Calculated properties

a-Si3N4 surface (4.3 NH2 nm⁻², 4.3 NH nm⁻²), band of the bend of NH bonded to two Si (one mode per cell) at the reacting site before the step N-H* + SiMe3(NMe2) → N-SiMe3* + HNMe2, lateral cell size 1.2 nm² by r2SCAN+rVV10 (remark: such values missed their lab check in r2SCAN+rVV10; one small patch, and a learned potential made the glass) => harmonic frequency ω 989 cm⁻¹, ν̃_harm with H replaced by ²H 787 cm⁻¹
(101)-oriented alpha-cristobalite SiO2 with 4.9 Q3 Si-OH surface sites per nm², band of the O-H stretch of weakly hydrogen-bonded OH bonded to Si (the lower in wavenumber of 2 such; one mode per cell) at the reacting site before the step O-SiMe3* + AlMe2(OiPr) → O-AlMe(OiPr)* + SiMe4 (earlier: SiMe3(NMe2) binds at O-H and loses NMe2 as HNMe2), lateral cell size 1.6 nm² by rev-vdW-DF2 (remark: such values missed their lab check in r2SCAN+rVV10) => harmonic frequency ω 3535 cm⁻¹
hydroxylated (0001) surface of α-Al2O3 at a bridging OH coverage of 15.3 nm⁻², band of the Al-O stretch of OH bonded to two Al (3 modes per cell) at the reacting site after the step O-H* + HfCl4 → O-HfCl3* + HCl, lateral cell size 1.4 nm² by DFT-PBEsol (remark: such values missed their lab check in r2SCAN+rVV10; the product may have lower forms; less sure, as it couples to atoms that were held) => intensity-weighted mean harmonic frequency 679 cm⁻¹
aminated monoclinic HfO2(001), with 3.8 bridging NH2 and 3.8 bridging OH per nm², band of the bend of OH bonded to two Hf (the higher in wavenumber of 2 such; one mode per cell) at the reacting site before the step N-H* + SiMe3(NMe2) → N-SiMe3* + HNMe2, 1.1 nm² cell by rev-vdW-DF2 (remark: such values missed their lab check in r2SCAN+rVV10) => harmonic frequency ω 1197 cm⁻¹
GaN(10-10), with one OH on each top Ga and one H on each top N, band of the symmetric Ga-N stretch of NH bonded to three Ga (7 modes per cell), 1.0 nm² cell by r2SCAN+rVV10 (remark: less sure, as it couples to atoms that were held) => intensity-weighted mean harmonic frequency 495 cm⁻¹, ν̃_harm with H replaced by ²H 442 cm⁻¹
bare (110)-oriented Mo, band of the symmetric C-H stretch of CH3 bonded to Si (one mode per cell) at the reacting site after the step SiHMe3 → SiMe3* + H*, lateral cell size 1.1 nm² by r2SCAN+rVV10 (remark: such values missed their lab check in r2SCAN+rVV10; the product may have lower forms) => harmonic frequency ω 2993 cm⁻¹, anharmonic frequency (Morse estimate) 2865 cm⁻¹, ν̃_harm with H replaced by ²H 2150 cm⁻¹
amorphous InGaZnO4 with a surface OH density of 6.9 nm⁻², band of the Si-H stretch of SiH2 bonded to N and O (the higher in wavenumber of 2 such; one mode per cell) at the reacting site before the step O-SiH2(NHtBu)* + H2O → O-SiH2(OH)* + tBuNH2 (earlier: SiH2(NHtBu)2 binds at O-H and loses NHtBu as tBuNH2), lateral cell size 1.2 nm² by r2SCAN+rVV10 (remark: such values missed their lab check in r2SCAN+rVV10; one small patch, and a learned potential made the glass) => harmonic frequency ω 2243 cm⁻¹, anharmonic frequency (Morse estimate) 2167 cm⁻¹, ν̃_harm with H replaced by ²H 1614 cm⁻¹
bare (0001)-oriented Ru, band of the C-C stretch of CH3 bonded to C (the lower in wavenumber of 2 such; one mode per cell) at the reacting site after the step AlMe2(OiPr) → AlMe(OiPr)* + Me*, lateral cell size 1.0 nm² by DFT-PBEsol (remark: such values missed their lab check in r2SCAN+rVV10; the product may have lower forms) => harmonic frequency ω 825 cm⁻¹
AlAs, O dopant on an As site (O_As), charge -1, Cs symmetry, local vibrational mode: the 2nd highest of 8 by PBEsol at r2SCAN's lattice => harmonic vibrational frequency (64-site supercell, single k-point) 448 cm⁻¹
OH/H-terminated Si(100)-(2×1) (one of each per dimer, all OH on the same side of the dimer row), band of the symmetric Hf-O stretch of O bonded to Hf and Si (mixed with the Si-O stretch of O bonded to Hf and Si; one mode per cell) at the reacting site after the step O-H* + O-HfCl3* → (O)2HfCl2* + HCl (earlier: HfCl4 binds at O-H and loses Cl as HCl), lateral cell size 1.2 nm² by DFT-PBEsol (remark: the product may have lower forms) => harmonic frequency ω 518 cm⁻¹